Simulation summary

Compound  Symmetry  Case  Method  Remark  Electronic DOS in a window of about ±0.4 eV centered on the Fermi energy [states/eV per atom]
CuO  I4/m  Fe substituting for Cu, 1 in 16  r²SCAN  doubtful: the cells may be in different spin or electronic states, so their differences needn't come from the stated change  0.278
PtZn3  No. 12  -  BEEF-vdW  -  0.289
MAX-phase V2GaC  -  Au-on-vanadium substitution, 1 in 16  r²SCAN  -  0.593
Zr5NiSb3  No. 193  -  optB86b-vdW  -  0.684
Ba3Cu4P4  No. 164  Zr-on-Ba substitution (site 2 of 2), 1 in 9  r²SCAN  -  0.346
WCo2Ni  No. 123  Pd-on-Ni substitution, 1 in 8  GGA-PBEsol  doubtful: the average over energy may be far from the value at the Fermi level itself, and can even change the other way  0.847
ZrIr5P  No. 123  neutral antisite Ir on the Zr sublattice, 28-atom cell  r²SCAN+SOC  -  0.601
Nb4W3C3N4  No. 156  -  OFR2  -  0.193
A15 Mo3Sn  No. 223  As-on-Sn substitution, 12.5% As  BEEF-vdW  -  0.607
Sr3Pt4Al4  No. 121  Ge-on-Al substitution, 1 in 12  AM05  -  0.424
SnPtS2Te2  No. 44  Sb-on-Te substitution (next to 2 Pt and 1 Sn), 1 in 8  r²SCAN  -  0.221
B7N5P2  No. 160  Si-on-B substitution (site 5 of 7), 3.57% Si  LDA  -  0.099